First-principles data

Calculations on monoclinic WO(P2O7) [C2/m, no. 12] with r2SCAN+rVV10 yield a hole mass (along b) of 2.7 m_e.
With r2SCAN meta-GGA, we obtain for WPt3 [Pmmn] a shear modulus of 112 GPa, a Young's modulus of 300 GPa, a Poisson ratio of 0.34, a density of 21 g/cm³, a hydrostatic bulk modulus of 307 GPa and a universal anisotropy index of 0.47.